Computed values

According to CCSD(T)//ωB97X-D3(BJ), gaseous P(OH) (name: hydroxophosphorus) (remark: not checked against measurements) has an IP_vert of 8.64 eV, an adiabatic ionization energy (AIE) of 8.44 eV, a vertical electron affinity of 0.45 eV, an adiabatic EA of 0.58 eV and a vertical detachment energy of the anion of 0.69 eV.
According to DD-PBE0 on HSE06 geometries, Cl on C's site next to a vacancy of Si in 4H-SiC (space group P63mc) (4H polytype, charge 0, spin 1/2, on the hexagonal site of C and the quasi-cubic site of Si, about C1 symmetry, nucleus: Si with 4 C at 1.83 to 1.90 Å, 1.83 Å from the atom with the most spin) has a site spin magnetisation (Voronoi-cell integration) of 0.008 electrons.
According to harmonic transition-state theory on optB88-vdW//rev-vdW-DF2, Co(TMEDA)Cl2* conversion to Co(TMEDA)Cl* by reaction with AlI3* (by-product AlClI3*) on the Al/Co-terminated CoAl(110) slab (tmeda: tetramethylethylenediamine) (remark: the same calculation in rev-vdW-DF2 missed its lab check on barriers; only an estimate, as no saddle converged; further bonds break past the saddle) has a log10 of the reverse rate constant in s⁻¹ at 300 °C, per site at unit coverages of 11.5.
According to ωB97X-D3(BJ), the ligand-exchange pathway from AlCl3 + SiH2I2 to AlCl2I + SiH2ClI in the gas phase has an activation entropy at 298 K and 1 bar relative to the separated reactants on the singlet surface of -170.4 J/(mol K) and a ZPVE term in the enthalpy barrier for the singlet channel with respect to infinitely separated reactants of 3.1 kJ mol⁻¹.
At the rev-vdW-DF2//r2SCAN+rVV10 level, the reaction [C2H3O2]* + MoCl5 → Cl* + [C2H3O2]MoCl4* at a full inhibitor layer of acetic acid (bound by AcOH → C2H3O2* + ½ H2; 5.6 per nm²) on bare TiN(100) (1.78 nm² cell) (remark: not checked against measurements; its electronic state is in doubt) shows a ΔEr for forming the adsorbed products from the non-interacting reactants of -0.96 eV.
At the r2SCAN+rVV10 level, 4-layer WS2 with AbA BcB CaC BcB stacking (sites lettered from the bottom, anions in capitals) (remark: not checked against measurements) shows a difference in mean electrostatic potential at the atomic sites (layer 2 minus layer 1, counted from the bottom) of -46.5 mV, a sheet density of electrons donated by layer 1 to layer 2 above of 1.60 ×10¹² cm⁻², a difference in mean electrostatic potential at the atomic sites (layer 3 minus layer 2, counted from the bottom) of -54.3 mV, a sheet density of electrons donated by layer 2 to layer 3 above of 1.70 ×10¹² cm⁻², a difference in mean electrostatic potential at the atomic sites (layer 4 minus layer 3, counted from the bottom) of 46.0 mV and a sheet density of electrons donated by layer 3 to layer 4 above of -1.62 ×10¹² cm⁻².
According to HSE06, near-interfacial V_O defect with one N atom added, a-SiO2 on a-InGaZnO4, model #2 (2.3 Å into the amorphous InGaZnO4 from interface 1) (remark: one site in one model) has a total spin moment in charge state +2 of 1 μB, a shortest bond length of the N atom, to O, charge state +2 of 1.318 Å, an intrinsic atomic orbital charge, N atom, q = +2 of -0.44 e and a highest Hirshfeld atomic spin density, on N, q = +2 of 0.45 μB.
At the r2SCAN+rVV10 level, an atomic Cl adsorbate on a bare amorphous HfO2 slab (coverage 0.84 per nm²) (remark: not checked against measurements; one small patch, and a learned potential made the glass) shows an energy of adsorption, negative when adsorption is favorable of -1.86 eV and an E_ads (vs. ½ Cl2) of -0.55 eV.